DFT results

formula, symmetry, theory, remark, calculated VBM–CBM gap [eV]
Rh2WO6, P321, r2SCANh, -, 2.24
monoclinic Lu2B4O9, Pc, hybrid DFT (HSE06), -, 6.93
monoclinic Fe2Mn2HoSmGe2C2, Cm, DFT (r2SCAN), 4f levels left out, 0.00
tetragonal IrMgBa4Li2O6F6, I4/mmm, r2SCAN+rVV10, -, 1.12